Computed values

r2SCAN-L run on HfSSe3Te2Zr2 [Cm, No. 8] (remark: doubtful: it includes the strain energy of another functional's geometry) finished: alloy formation enthalpy from the Cm parent compounds HfZr2Se3Te3 and HfZr2Se3S3 = 5.713 meV/atom